DFT results

| formula | case | theory | remark | result |
|---|---|---|---|---|
| amorphous SiO2 with 4.1 OH per nm² | reaction MoF6 → MoF5* + F* at a full inhibitor layer of butylphosphonic acid (bound by BuPO3H2 + OH* → PC4H10O3* + H2O; 3.4 per nm²), 1.45 nm² cell, gas at 10 Pa | transition-state theory on rev-vdW-DF2//r2SCAN+rVV10 | not checked against measurements; an unconfirmed saddle; one patch of a glass that a learned potential made; the product can fall back, so it assumes a further step that takes 1 s; the slab has a lower form; with estimated vibrations | lg(r_net / s⁻¹) per site, competing pathways excluded, T = 250 °C -19.1; lg(r_net / s⁻¹) per site, competing pathways excluded, T = 400 °C -17.6; lg(r_net / s⁻¹) per site, competing pathways excluded, T = 550 °C -16.6 |
| amorphous HfO2 surface with an OH density of 6.7 nm⁻² | reaction [CH3O3S]* + Hf(NMe2)4 → NMe2* + [CH3O3S]Hf(NMe2)3* (Hf(NMe2)4 = tetrakis(dimethylamido)hafnium) at a full inhibitor layer of methanesulfonic acid (bound by MeSO3H + OH* → CH3SO3* + H2O; 4.2 per nm²), less one molecule per cell,, 1.19 nm² cell, gas at 10 Pa | transition-state theory on r2SCAN+rVV10 | not checked against measurements; from a constrained structure, not a true saddle; in the adsorbed product the ligand only bridges to the surface; one patch of a glass that a learned potential made; the product can fall back, so it assumes a further step that takes 1 s; the reference layer relaxed to a lower form; with estimated vibrations | lg(r_net / s⁻¹) per site, competing pathways excluded, T = 150 °C -14.6; lg(r_net / s⁻¹) per site, competing pathways excluded, T = 250 °C -15.8; lg(r_net / s⁻¹) per site, competing pathways excluded, T = 350 °C -16.6 |
| amorphous Al2O3 surface with an OH density of 7.2 nm⁻² | reaction C3H9OSi* + H* → C3H10OSi at a full inhibitor layer of chlorotrimethylsilane (bound by SiMe3Cl + H* → SiC3H9* + HCl; 2.7 per nm²), 1.11 nm² cell | transition-state theory on HSE06-D3(BJ)//r2SCAN+rVV10 | r2SCAN+rVV10 missed its lab check on layers' densities and losses; one patch of a glass that a learned potential made; the slab has a lower form | lg(r_net / s⁻¹) per site, competing pathways excluded, T = 150 °C 2.5; lg(r_net / s⁻¹) per site, competing pathways excluded, T = 250 °C 5.7; lg(r_net / s⁻¹) per site, competing pathways excluded, T = 350 °C 7.8; lg(r_net / s⁻¹) per site, competing pathways excluded, T = 450 °C 9.2 |
| bare Ru(0001) | reaction Ta(NMe2)5 → C10H29N5Ta* + H* (by C-H scission; Ta(NMe2)5 = pentakis(dimethylamido)tantalum), 1.01 nm² cell, gas at 10 Pa | transition-state theory on rev-vdW-DF2//r2SCAN+rVV10 | this method missed its lab check on sticking probabilities; with estimated vibrations | lg(r_net / s⁻¹) per site, competing pathways excluded, T = 150 °C 4.1; lg(r_net / s⁻¹) per site, competing pathways excluded, T = 250 °C 4.1; lg(r_net / s⁻¹) per site, competing pathways excluded, T = 350 °C 4.0; lg(r_net / s⁻¹) per site, competing pathways excluded, T = 450 °C 4.0 |
| bare Cu(111) | reaction [C6H6N]* + TaCl5 → Cl* + [C6H6N]TaCl4 at a full inhibitor layer of aniline (bound by aniline → C6H6N* + ½ H2; 5.4 per nm²), 1.48 nm² cell, gas at 10 Pa | transition-state theory on optB88-vdW//r2SCAN+rVV10 | not checked against measurements; a lower path may exist; an inhibitor lifts off the surface, over an unknown barrier; from a constrained structure, not a true saddle; the final products' energy is unknown; the top may be a constrained point on the way into the layer; with estimated vibrations | lg(r_net / s⁻¹) per site, competing pathways excluded, T = 250 °C -57.8; lg(r_net / s⁻¹) per site, competing pathways excluded, T = 400 °C -45.0; lg(r_net / s⁻¹) per site, competing pathways excluded, T = 550 °C -36.8 |
| OH-covered Cu2O(100) (5.6 bridging OH per nm²), a model for native Cu oxide | reaction Ru(EtCp)(NC4H4) → Ru(NC4H4)* + EtCp* (Ru(EtCp)(NC4H4) = (ethylcyclopentadienyl)(pyrrolyl)ruthenium), 1.43 nm² cell, gas at 10 Pa | transition-state theory on r2SCAN+rVV10 | this method missed its lab check on sticking probabilities; the product can fall back, so it assumes a further step that takes 1 s; with estimated vibrations | lg(r_net / s⁻¹) per site, competing pathways excluded, T = 150 °C -28.5; lg(r_net / s⁻¹) per site, competing pathways excluded, T = 250 °C -24.8; lg(r_net / s⁻¹) per site, competing pathways excluded, T = 350 °C -23.1; lg(r_net / s⁻¹) per site, competing pathways excluded, T = 450 °C -21.9 |
| pristine TiN(100) | reaction MoF6 → MoF5* + F* at a full inhibitor layer of 3-hexyne (bound by hexyne → C6H9* + ½ H2; 2.8 per nm²), 1.78 nm² cell, gas at 10 Pa | transition-state theory on rev-vdW-DF2//r2SCAN+rVV10 | not checked against measurements; its electronic state is in doubt; no saddle was found; the product can fall back, so it assumes a further step that takes 1 s; the products lie above the transition state; with estimated vibrations | lg(r_net / s⁻¹) per site, competing pathways excluded, T = 250 °C 0.8; lg(r_net / s⁻¹) per site, competing pathways excluded, T = 400 °C 0.6; lg(r_net / s⁻¹) per site, competing pathways excluded, T = 550 °C 0.5 |
| H-covered Si0.5Ge0.5(100)-(2×1) in which both atoms of every dimer carry one H each | reaction Ge-H* + AsH3 → Ge-AsH2* + H2, 1.22 nm² cell, gas at 10 Pa | transition-state theory on ωB97M-V//r2SCAN+rVV10 | r2SCAN+rVV10 missed its lab check on sticking probabilities; one random arrangement of the alloy; with estimated vibrations | lg(r_net / s⁻¹) per site, competing pathways excluded, T = 150 °C -23.5; lg(r_net / s⁻¹) per site, competing pathways excluded, T = 250 °C -18.6; lg(r_net / s⁻¹) per site, competing pathways excluded, T = 350 °C -15.3; lg(r_net / s⁻¹) per site, competing pathways excluded, T = 450 °C -12.9 |
| N-bound WF5 fragment from the reaction of WF6 with surface N-H (byproduct HF) on amorphous Si3N4 having 4.3 NH2 and 4.3 NH per nm² | reaction WF5* + H2 → WHF4* + HF, 1.16 nm² cell, gas at 10 Pa | transition-state theory on HSE06-D3(BJ)//r2SCAN+rVV10 | not checked against measurements; its edge-sharing tetrahedra may be unusually reactive; one patch of a glass that a learned potential made; the adsorbed product is no minimum; the precursor's own reaction is doubtful; the products lie above the transition state; the slab has a lower form | lg(r_net / s⁻¹) per site, competing pathways excluded, T = 150 °C -10.6; lg(r_net / s⁻¹) per site, competing pathways excluded, T = 250 °C -7.7; lg(r_net / s⁻¹) per site, competing pathways excluded, T = 350 °C -5.9; lg(r_net / s⁻¹) per site, competing pathways excluded, T = 450 °C -4.8 |
| amorphous WO3 with an OH density of 4.1 nm⁻², as a model of native W oxide | reaction O-H* + HfCl4 → O-HfCl3* + HCl at a full inhibitor layer of acetic acid (bound by AcOH + OH* → C2H3O2* + H2O; 3.4 per nm²), less one molecule per cell,, 1.46 nm² cell, gas at 10 Pa | transition-state theory on optB88-vdW//r2SCAN+rVV10 | not checked against measurements; a structure isn't fully relaxed; one patch of a glass that a learned potential made; other bonds change too; with estimated vibrations | lg(r_net / s⁻¹) per site, competing pathways excluded, T = 150 °C 3.0; lg(r_net / s⁻¹) per site, competing pathways excluded, T = 250 °C 4.0; lg(r_net / s⁻¹) per site, competing pathways excluded, T = 350 °C 3.8 |
| hydroxylated monoclinic ZrO2(-111), with 4.5 bridging OH per nm² | reaction C6H6N* + H* → aniline at a full inhibitor layer of aniline (bound by aniline + OH* → C6H6N* + H2O; 2.3 per nm²), 1.33 nm² cell | transition-state theory on HSE06-D3(BJ)//r2SCAN+rVV10 | r2SCAN+rVV10 missed its lab check on layers' densities and losses | lg(r_net / s⁻¹) per site, competing pathways excluded, T = 150 °C -3.5; lg(r_net / s⁻¹) per site, competing pathways excluded, T = 250 °C 0.6; lg(r_net / s⁻¹) per site, competing pathways excluded, T = 350 °C 3.3; lg(r_net / s⁻¹) per site, competing pathways excluded, T = 450 °C 5.3 |
| a-MoO3 surface (4.1 OH nm⁻²) representing the native oxide of molybdenum | reaction O-[C3H9Si]* + Hf(NMe2)4 → O-Hf(NMe2)3* + [C3H9Si]NMe2 (Hf(NMe2)4 = tetrakis(dimethylamido)hafnium) at a full inhibitor layer of (dimethylamino)trimethylsilane (bound by SiMe3(NMe2) + H* → SiC3H9* + C2H7N; 2.7 per nm²), 1.46 nm² cell, gas at 10 Pa | transition-state theory on HSE06-D3(BJ)//r2SCAN+rVV10 | not checked against measurements; a structure isn't fully relaxed; from a constrained structure, not a true saddle; its electronic state is in doubt; one patch of a glass that a learned potential made; with estimated vibrations | lg(r_net / s⁻¹) per site, competing pathways excluded, T = 150 °C -24.5; lg(r_net / s⁻¹) per site, competing pathways excluded, T = 250 °C -20.5; lg(r_net / s⁻¹) per site, competing pathways excluded, T = 350 °C -17.8 |
| clean (110) facet of Mo | reaction SiH2(NEt2)2 → SiH(NEt2)2* + H* (SiH2(NEt2)2 = bis(diethylamino)silane) at a full inhibitor layer of butanethiol (bound by BuSH → C4H9S* + ½ H2; 5.9 per nm²), less one molecule per cell,, 1.54 nm² cell, gas at 10 Pa | transition-state theory on r2SCAN+rVV10 | not checked against measurements; from a constrained structure, not a true saddle; the final products' energy is unknown; with estimated vibrations | lg(r_net / s⁻¹) per site, competing pathways excluded, T = 150 °C -58.3; lg(r_net / s⁻¹) per site, competing pathways excluded, T = 250 °C -47.8; lg(r_net / s⁻¹) per site, competing pathways excluded, T = 350 °C -40.6 |
| amorphous Si2N2O with 1.7 NH2, 3.4 OH and 3.4 NH per nm² | reaction N-H* + GeCl4 → N-GeCl3* + HCl, 1.18 nm² cell, gas at 10 Pa | transition-state theory on r2SCAN+rVV10 | this method missed its lab check on sticking probabilities; includes a surface proton's move; its edge-sharing tetrahedra may be unusually reactive; one patch of a glass that a learned potential made; the slab has a lower form | lg(r_net / s⁻¹) per site, competing pathways excluded, T = 150 °C -1.2; lg(r_net / s⁻¹) per site, competing pathways excluded, T = 250 °C -1.2; lg(r_net / s⁻¹) per site, competing pathways excluded, T = 350 °C -1.1; lg(r_net / s⁻¹) per site, competing pathways excluded, T = 450 °C -1.1 |
| clean (110) facet of W | reaction MoCl5 → MoCl4* + Cl* at a full inhibitor layer of pyrrole (bound by pyrrole → C4H4N* + ½ H2; 4.7 per nm²), less one molecule per cell,, 1.48 nm² cell, gas at 10 Pa | transition-state theory on r2SCAN+rVV10 | not checked against measurements; from a constrained structure, not a true saddle; the product can fall back, so it assumes a further step that takes 1 s; with estimated vibrations | lg(r_net / s⁻¹) per site, competing pathways excluded, T = 250 °C 4.1; lg(r_net / s⁻¹) per site, competing pathways excluded, T = 400 °C 3.8; lg(r_net / s⁻¹) per site, competing pathways excluded, T = 550 °C 0.9 |
| amorphous InGaZnO4 surface with an OH density of 6.9 nm⁻² | reaction Ru(tmm)(CO)3 → Ru(tmm)(CO)2* + CO (Ru(tmm)(CO)3 = tricarbonyl(trimethylenemethane)ruthenium) at a full inhibitor layer of (dimethylamino)trimethylsilane (bound by SiMe3(NMe2) + H* → SiC3H9* + C2H7N; 3.4 per nm²), 1.16 nm² cell, gas at 10 Pa | transition-state theory on optB88-vdW//r2SCAN+rVV10 | not checked against measurements; a structure isn't fully relaxed; from a constrained structure, not a true saddle; one patch of a glass that a learned potential made; the final products' energy is unknown; the slab has a lower form; with estimated vibrations | lg(r_net / s⁻¹) per site, competing pathways excluded, T = 150 °C -40.6; lg(r_net / s⁻¹) per site, competing pathways excluded, T = 250 °C -33.0; lg(r_net / s⁻¹) per site, competing pathways excluded, T = 350 °C -27.8 |
| amorphous Ta2O5 surface with an OH density of 4.7 nm⁻² | reaction C6H6N* + H2 → aniline + H* at a full inhibitor layer of aniline (bound by aniline + OH* → C6H6N* + H2O; 3.9 per nm²), 1.27 nm² cell, gas at 10 Pa | transition-state theory on optB88-vdW//r2SCAN+rVV10 | r2SCAN+rVV10 missed its lab check on layers' densities and losses; one patch of a glass that a learned potential made; the loss may only thin the layer; the slab has a lower form | lg(r_net / s⁻¹) per site, competing pathways excluded, T = 150 °C -13.4; lg(r_net / s⁻¹) per site, competing pathways excluded, T = 250 °C -10.2; lg(r_net / s⁻¹) per site, competing pathways excluded, T = 350 °C -8.1; lg(r_net / s⁻¹) per site, competing pathways excluded, T = 450 °C -6.6 |